Calculations on CdGePCl (P3m1) (on the lattice of CdSnPCl) with rev-vdW-DF2 yield a D(E) averaged from about 0.2 eV below to about 0.2 eV above EF of 0.288 states/eV per atom.